Calculated properties

According to ωB97M-V/C-PCM//B3LYP-D4, H₃PO₄ attack on a Si(OH)₃-OSi(OH)₃ cluster representing SiO₂ with Si–O bond rupture in aqueous medium (2 additional explicit water molecules, 1 M etchant, associative mechanism) (remark: this method missed its lab check) has a Gibbs energy of the product complex relative to the separated reactants (25 °C) of 11.2 kJ/mol.
According to ωB97M-V/SMD//B3LYP-D4, HF₂⁻ attack on an YF₂(H₂O)-OY(OH)₂(H₂O) cluster representing Y₂O₃ with Y–O bond rupture in aqueous medium (microsolvated by 3 extra waters, 1 mol/L etchant, metal binds the entering ligand first) (remark: this method missed its lab check; includes the metal's uptake of water; the metal may hold too few waters; forms with a further bridge, which can be much lower, were left out) has a Gibbs energy of the product complex relative to the separated reactants (25 °C) of -121.6 kJ/mol.
According to LC-ωPBE-D3(BJ)/SMD//B3LYP-D4, the aqueous cleavage of the Si-N bond of Si(NH2)2(OH)-NHSiH3 (a cluster model of silicon nitride) by HF2⁻ (6 further explicit waters, etchant at 1 mol/L, associative path) (remark: this method missed its lab check) has a Gibbs energy of the product complex relative to the separated reactants (25 °C) of -62.7 kJ/mol.
According to r2SCAN-D4/SMD//B3LYP-D4, H₃PO₄ attack on a Zr(OH)₂F-OZr(OH)₃ cluster representing ZrO₂ with Zr–O bond rupture in aqueous medium (microsolvated by 3 extra waters, 1 mol/L etchant, metal binds the entering ligand first) (remark: this method missed its lab check; includes the metal's uptake of water; the metal may hold too few waters; forms with a further bridge, which can be much lower, were left out) has a Gibbs energy of the product complex relative to the separated reactants (25 °C) of -109.1 kJ/mol.
According to r2SCAN-D4/SMD//B3LYP-D4, the aqueous cleavage of the Ge-O bond of Ge(OH)3-OSiH3 (a cluster model of SiGe's oxide) by acid hydrolysis with H3O⁺ (4 further explicit waters, etchant at 1 mol/L, associative path) (remark: this method missed its lab check; probably too high, as the hydronium must stay beside the bond) has a Gibbs energy of the product complex relative to the separated reactants (25 °C) of 27.5 kJ/mol.
At the r2SCAN-D4/SMD//B3LYP-D4 level, the aqueous reaction of H₂F₃⁻ with the borosilicate glass model cluster Si(OH)₃-OB(OH)₃⁻ to break the Si-O bond (3 additional explicit water molecules, 1 M etchant, associative mechanism) (remark: this method missed its lab check; continuum solvation is poor at so high a charge) shows a Gibbs energy of the product complex relative to the separated reactants (25 °C) of -28.3 kJ/mol.
At the PBE0-D3(BJ)/SMD//B3LYP-D4 level, aqueous-phase rupture of the Si–O linkage by H2O in aluminum silicate modeled as the cluster SiF₃-OAl(OH)₂(H₂O) (in neat water with 3 additional explicit waters, associative route) (remark: this method missed its lab check; includes the metal's uptake of water; the metal may hold too few waters; forms with a further bridge, which can be much lower, were left out) shows a Gibbs energy of the product complex relative to the separated reactants (25 °C) of 14.6 kJ/mol.
According to ωB97M-V/SMD//B3LYP-D4, HF₂⁻ attack on an In(OH)F(H₂O)-NHIn(OH)₂(H₂O) cluster representing InN with In–N bond rupture in aqueous medium (microsolvated by 3 extra waters, 1 mol/L etchant, metal binds the entering ligand first) (remark: this method missed its lab check; includes the metal's uptake of water; the metal may hold too few waters; forms with a further bridge, which can be much lower, were left out) has a Gibbs energy of the product complex relative to the separated reactants (25 °C) of -69.7 kJ/mol.
At the r2SCAN-D4/SMD//B3LYP-D4 level, Ge–Si bond cleavage in GeH₂(OH)-SiH₃ (SiGe cluster model) by OH⁻ and N(CH₃)₄⁺ in aqueous solution (associative route in 1 M pre-associated etchant with 3 extra explicit solvent waters) (remark: this method missed its lab check) shows a Gibbs energy of the product complex relative to the separated reactants (25 °C) of -8.1 kJ/mol.
According to LC-ωPBE-D3(BJ)/SMD//B3LYP-D4, the splitting of the Si–Si bond of the Si model cluster Si(OH)₃-Si(OH)₃ on reaction with the HF₂⁻ anion under aqueous conditions (3 additional explicit water molecules, 1 M etchant, associative mechanism) (remark: this method missed its lab check) has a Gibbs energy of the product complex relative to the separated reactants (25 °C) of -120.3 kJ/mol.
At the ωB97M-V/C-PCM//B3LYP-D4 level, the cleavage of the B–O bond in the borosilicate glass model cluster B(OH)₂-OSi(OH)₃ by aqueous HF (4 additional explicit water molecules, 1 M etchant, associative mechanism) (remark: this method missed its lab check) shows a Gibbs energy of the product complex relative to the separated reactants (25 °C) of 20.7 kJ/mol.
According to PBE0-D3(BJ)/SMD//B3LYP-D4, H₃PO₄-induced Sc–O bond scission in Sc(OH)₂(H₂O)-OSi(OH)₃ (a cluster representing scandium silicate) in water (microsolvated by 3 extra waters, 1 mol/L etchant, metal binds the entering ligand first) (remark: this method missed its lab check; includes the metal's uptake of water; the metal may hold too few waters; forms with a further bridge, which can be much lower, were left out) has a Gibbs energy of the product complex relative to the separated reactants (25 °C) of -81.6 kJ/mol.